LDA gives La₃CuSnSe₇ [P6₃, No. 173] ((0001) in-plane biaxial strain of +2.4%) a computed band gap of 1.4 eV. evGW0@r²SCAN predicts that CdHgTe₂ [P4̄m2, No. 115] (superlattice with 2/2 periodicity) has a computed band gap of 0.6 eV. DD-RSH-CAM predicts that CaAuF₅ [P1̄, No. 2] (biaxially strained by +1% in the (001) plane, cell otherwise fixed) has a computed band gap of 8.9 eV. PBEsol+U gives CaLaZnTaO₆ [Cm, No. 8] a computed band gap of 4.2 eV. HSE12+SOC gives ZrPt2Se3Te3 [P3m1] a computed band gap of 0.0 eV. r²SCAN predicts that Sn3Ge4S3Se4 [R3m] (remark: doubtful: it relaxed to a cell whose proportions differ from the given one's by over 8%) has a computed band gap of 0.0 eV. vdW-DF3-opt1 gives Ti₃In [Fmmm, No. 69] a computed band gap of 0.0 eV. TM predicts that MgCd₅S₂Te₄ [P3m1, No. 156] has a computed band gap of 0.4 eV. r²SCAN+rVV10 gives Nb₂PdSi₂ [Immm, No. 71] (-1.5% strain applied along the [100] axis) a computed band gap of 0.0 eV. HSE predicts that CsMg₄PAs₂ [P4/mmm, No. 123] ((100) in-plane biaxial strain of -1%) has a computed band gap of 1.9 eV. AM05 gives HfCoGe₂Si₂ [R3m, No. 160] a computed band gap of 0.0 eV. GGA-PBEsol predicts that InGaO₃ [R3c, No. 161] ((0001) in-plane biaxial strain of -0.75%) has a computed band gap of 1.8 eV. As measured, unstrained InGaO3 (β-Ga2O3 type, C2/m) has a band gap of 3.3 eV (approximate). RS-DDH gives SrS [P6₃/mmc, No. 194] a computed band gap of 4.2 eV. Experimentally, SrS (Fm-3m) has a band gap of 4.1 eV (298 K). TASK gives MgCaS₂ [R3̄m, No. 166] a computed band gap of 4.1 eV. vdW-DF2 gives SrPbS2 [R-3m] a computed band gap of 1.8 eV. HSE predicts that In₃GaPSb₃ [R3m, No. 160] (at a pressure of 1 GPa) has a computed band gap of 0.0 eV. HSE predicts that AgZnSbO₄ [I4̄, No. 82] has a computed band gap of 1.9 eV. HISS gives Ge₂PtS₆ [C2/m, No. 12] a computed band gap of 2.2 eV. WC gives ScAlN₂ [R3̄m, No. 166] a computed band gap of 0.4 eV. HSE predicts that cubic perovskite SrSiO₃ (at a pressure of 5 GPa) has a computed band gap of 5.1 eV. SCAN+rVV10 predicts that ZrGa₂Al [I4̄m2, No. 119] has a computed band gap of 0.0 eV. GGA-PBEsol gives CsPbAlCl₆ [P312, No. 149] a computed band gap of 3.9 eV. HISS gives LaLuCu₂O₂Te₂ [P4mm, No. 99] a computed band gap of 2.2 eV. HSE predicts that Ba4SbCl5 [Immm] has a computed band gap of 2.0 eV.